Computed values

Gd5Cu2Hg in I4/mcm
functional: PBE+U
magnetic moment per atom: 4.93 μB/atom

Mg6SeTe5 in Cmmm, (001) plane strained biaxially by +2.4%
functional: PBEsol
lowest optical-branch frequency at the BZ center (negative for an imaginary mode): -78.80 cm-1

zincblende SnGe, pressurized to 6 GPa
functional: r2SCAN
remark: without LO-TO splitting
highest phonon wavenumber at q = 0 (without LO–TO splitting): 263 cm-1

Ca2FeMoO6 in P21/c, +3% biaxial strain in the (010) plane, other dimensions held
functional: PET-MAD-S 1.6 (machine-learned potential)
E(ε) − E(0): 23.61 meV per atom
⟨σ_∥⟩ (tension positive): 10.82 GPa

BeZn2 in Amm2
functional: PBE
lattice constant a: 4.043 angstrom
lattice parameter b: 2.667 angstrom
c-axis length: 14.08 angstrom
density ρ: 6.117 g cm⁻³
average nearest-neighbor distance: 2.522 angstrom
minimum distance from Zn to its nearest neighbors: 2.494 angstrom

CuInAsCl in I2_12_12_1, (100) plane strained biaxially by +2%
functional: LDA
E(ε) − E(0): 2.662 meV per atom
⟨σ_∥⟩ (tension positive): 0.878 GPa

FePt2Ni in Cmmm, (001) plane strained biaxially by +1%
functional: CHGNet 0.3.0 (machine-learned potential)
E(ε) − E(0): 0.687 meV per atom
⟨σ_∥⟩ (tension positive): 0.858 GPa

Ti2N2O in Cmc2_1
functional: PBEsol
remark: doubtful
orientationally averaged effective hole mass (harmonic average): 1.776 m_0